Simulation summary

compound  case  functional  remark  result
a-SiO2 with 4.1 F atoms/nm²  etch step (*O)SiF3 + HF(g) + HF(g) → *OH + HF(g) + SiF4(g) (HF breaking the last Si-O back bond, with a second HF as the proton's relay; once the site has reacted with 1 HF), Si site with initial Si-F bond lengths of 1.56, 1.57 and 1.57 Å and Si-O of 1.61 Å, cleavage of the 1.61 Å bond, 1.45 nm² surface cell  HSE06-D3(BJ)//r2SCAN+rVV10 with a CCSD(T) cluster correction  r2SCAN+rVV10 missed its lab check on barriers; one patch of a glass that a learned potential made; one site of one small amorphous model; the surface is metastable, as it has a lower form  activation barrier (from the adsorbed state) 1.02 eV; transition-state energy (relative to the separated reactants) 0.44 eV; reverse barrier (from the adsorbed products) 1.25 eV; overall barrier (largest rise from any state to a later one, desorption included) 1.02 eV
(110)-oriented silicon terminated with one hydrogen per topmost surface atom  reaction Si-H* + PCl3 → Si-Cl* + PHCl2, simulation cell cross-section 1.25 nm²  rev-vdW-DF2//r2SCAN+rVV10  r2SCAN+rVV10 missed its lab check on barriers  activation barrier (from the adsorbed state) 1.78 eV; transition-state energy (relative to the separated reactants) 1.48 eV